First-principles data

With DFT-PBEsol, we obtain for Br on Si's site in diamond cubic Si (Fd-3m) (charge +1) (remark: rough, as its electronic state depends on the k-points) an on-site IFC of Br (softest axis) of 1.8 eV/Å², an intermediate principal on-site spring constant k_mid of bromine of 1.8 eV/Å² and an on-site force constant of Br along the stiffest direction of 2.3 eV/Å².
Calculations on Br replacing C (Br_C) in 4H-silicon carbide (polytype 4H, h site of the C sublattice, defect charge +3) with DFT-HSE06 (remark: from a small supercell, whose images affect the defect strongly) yield an on-site IFC of Br (softest axis) of 14.9 eV/Å², an intermediate principal on-site spring constant k_mid of bromine of 15.2 eV/Å² and an on-site force constant of Br along the stiffest direction of 15.2 eV/Å².
With DFT-r2SCAN, we obtain for substitutional Br (Br_Ge) in germanium (Ge) (charge state +1) (remark: rough, as its electronic state depends on the k-points; rough, as an atom is too loosely held to be harmonic) an on-site IFC of Br (softest axis) of 1.2 eV/Å², an intermediate principal on-site spring constant k_mid of bromine of 1.2 eV/Å² and an on-site force constant of Br along the stiffest direction of 1.8 eV/Å².